Calculated properties

Q: What does PBEsol ΔSCF on r²SCAN geometries give for a P substitutional on N complexed with a Ge substitutional on Ga (P_N–Ge_Ga) in GaN (gallium nitride) (charge +1, atom: N with 1 Ge at 1.88 Å and 3 Ga at 1.96 to 2.00 Å, 1.9 Å from the defect) (remark: such values missed their lab check)?
A: The N 1s BE shift vs. pristine crystal is 0.85 eV.

Task: estimate the r²SCAN ΔSCF on r²SCAN+rVV10 geometries result for an N atom (in C2H9N2Si; bonded to H, N and Si) of the adsorbed product of the step O-SiMe2(NMe2)* + N2H4 → O-SiMe2(NHNH2)* + HNMe2 (earlier: SiMe2(NMe2)2 binds at O-H and loses NMe2 as HNMe2) on α-cristobalite SiO2(101) with 4.9 single silanols per nm² (coverage 0.61 per nm²) (remark: not checked against measurements; the product may have lower forms).
Answer: ΔE_B(N 1s) relative to N coordinated by 2 H and one N in N2H4 gas -0.96 eV, ΔBE_initial-state(N 1s) vs. N bonded to 2 H and N in N2H4(g) 0.54 eV and relaxation contribution to the N 1s chemical shift, referenced to nitrogen bonded to 2 H and one N in the free N2H4 molecule -1.50 eV

Task: estimate the RPBE ΔSCF on r²SCAN+rVV10 geometries result for an N atom (bonded to 3 F, and to Ir of the surface) of intact adsorbed NF3 on bare Ir(111) (coverage 0.98 per nm²) (remark: not checked against measurements; at best metastable, as a reacted form is lower).
Answer: E_B(N 1s) + Φ(adsorbate-free surface) − E_B(N 1s of N bonded to 3 F in gas-phase NF3) -3.77 eV

Task: estimate the PBEsol ΔSCF on r²SCAN geometries result for P on Si's site next to a vacancy of Si in β-Si3N4 [P63/m] (charge -3, atom: N with 2 Si at 1.61 to 1.62 Å, 1.9 Å from the defect) (remark: such values missed their lab check).
Answer: N 1s XPS chemical shift vs. the equivalent site in the defect-free crystal -3.86 eV and N 1s binding energy minus its site-averaged value in the defect-free lattice -3.76 eV

Task: estimate the PBEsol ΔSCF on r²SCAN+rVV10 geometries result for an N atom (bonded to 2 C and Al) of intact adsorbed Al(NMe2)3 on bare NiAl(110) (coverage 1.08 per nm²) (remark: not checked against measurements; the hole is probably overscreened in this small cell).
Answer: core-level N 1s binding-energy shift (relative to N bonded to 2 C and Al in gaseous Al(NMe2)3, after adding the adsorbate-free surface's work function) -1.05 eV

Task: estimate the HSE06 ΔSCF result for an N atom (bonded to 2 Si at 1.66 to 1.68 Å with an angle of 88°; 0.0 Å from the defect's centre; 1.3 Å into the amorphous Si3N4 from the interface) at an N dangling bond (backed by two Si) (charge -1; 1.3 Å into the amorphous Si3N4 from the interface) in a stack of SiO2 on the Si3N4 substrate in model 2 (remark: atoms' shifts narrowly missed their lab check; one small model of the interface).
Answer: N 1s core-level shift with respect to the mean binding energy in the interior of a-Si3N4 without the defect -2.21 eV

Q: What does PBEsol ΔSCF on HSE06 geometries give for an N atom (bonded to 4 Ga at 1.94 to 1.96 Å; 6.2 Å into the GaN from the interface at the N face (000-1) of GaN) in a stack of Al0.25Ga0.75N/GaN(0001) with the Al0.25Ga0.75N coherently strained to the substrate (remark: atoms' shifts narrowly missed their lab check; one small model of the interface; the alloy is an ordered stand-in)?
A: The N 1s core-level shift with respect to the mean binding energy in the GaN interior is 0.00 eV, the initial-state N 1s CLS (vs. GaN interior average) is 0.00 eV and the final-state part of the N 1s CLS (vs. GaN interior mean) is 0.00 eV.

Q: What does PBEsol ΔSCF on r²SCAN+rVV10 geometries give for an N atom (bonded to 2 C and Si, and to Hf of the surface) of intact adsorbed SiMe2(NMe2)2 on amorphous HfO2 with 6.7 OH groups/nm² (0.84 nm⁻² coverage) (remark: not checked against measurements; one small patch, and a learned potential made the glass)?
A: The N 1s BE shift referenced to N attached to 2 C and one Si in BDMADMS vapor is -0.44 eV.

Task: estimate the r²SCAN ΔSCF on r²SCAN+rVV10 geometries result for an N atom (bonded to 2 C, and to Ru of the surface) of intact adsorbed 1,2,4-triazole on bare (0001)-oriented ruthenium surface (0.99 nm⁻² coverage) (remark: not checked against measurements).
Answer: core-level N 1s binding-energy shift (relative to N bonded to 2 C in gaseous triazole, after adding the adsorbate-free surface's work function) -1.56 eV, initial-state part of the N 1s shift (relative to N bonded to 2 C in gaseous triazole, after adding the adsorbate-free surface's work function) 1.99 eV and final-state (screening) part of the N 1s shift (relative to N bonded to 2 C in gaseous triazole, after adding the adsorbate-free surface's work function) -3.55 eV

Q: What does HSE06 ΔSCF on HSE06+D3(BJ) geometries give for an N atom (bonded to 3 B at 1.44 Å; 5.1 Å into the h-BN from the interface) in a stack of h-BN on monolayer MoS2 (remark: atoms' shifts narrowly missed their lab check; one small model of the interface)?
A: The core-level N 1s binding-energy shift (relative to the mean line inside the h-BN) is 0.00 eV.

Q: What does HSE06 ΔSCF on r²SCAN geometries give for N on O's site next to a vacancy of O in cubic Sc2O3 [Ia-3] (charge +1, atom: N with 4 Sc at 1.99 to 2.29 Å, part of the defect) (remark: such values missed their lab check)?
A: The N 1s core-level binding energy shift relative to substitutional N on the O site in charge state -1 is 0.85 eV.

Q: What does r²SCAN ΔSCF on r²SCAN+rVV10 geometries give for an N atom (bonded to N and C, and to Ti of the surface) of intact adsorbed benzotriazole on bare TiN(100) surface (0.86 nm⁻² coverage) (remark: not checked against measurements)?
A: The core-level N 1s binding-energy shift (relative to N bonded to N and C in gaseous benzotriazole, after adding the adsorbate-free surface's work function) is -3.20 eV, the initial-state part of the N 1s shift (relative to N bonded to N and C in gaseous benzotriazole, after adding the adsorbate-free surface's work function) is 0.23 eV and the final-state (screening) part of the N 1s shift (relative to N bonded to N and C in gaseous benzotriazole, after adding the adsorbate-free surface's work function) is -3.43 eV.